{"formula": "clean TiN(100) surface", "case": "bis(ethylcyclopentadienyl)ruthenium adsorbed on a full inhibitor layer of chlorotrimethylsilane (bound by SiMe3Cl → SiC3H9* + Cl*; 2.2 per nm²), 1.78 nm² surface unit cell", "xc": "r2SCAN+rVV10", "shortest distance from the molecule's H to an inhibitor's Cl [Å]": 2.75, "precursor Ru height relative to the top of the undisturbed layer (highest heavy atom) [Å]": 2.4, "net QTAIM (Bader) charge of the adsorbed species [e]": 0.02}
{"formula": "amorphous Si₃N₄ surface with 4.3 NH₂ nm⁻² and 4.3 NH nm⁻²", "case": "bis(ethylcyclopentadienyl)ruthenium adsorbed on a full inhibitor layer of trichloro(propyl)silane (bound by Si(nPr)Cl3 + H* → SiC3H7Cl2* + HCl; 2.6 per nm²), 1.16 nm² surface unit cell", "xc": "r2SCAN+rVV10", "remark": "one patch of a glass that a learned potential made; the slab has a lower form", "shortest distance from the molecule's H to an inhibitor's Cl [Å]": 2.69, "precursor Ru height relative to the top of the undisturbed layer (highest heavy atom) [Å]": 0.9, "net QTAIM (Bader) charge of the adsorbed species [e]": 0.01}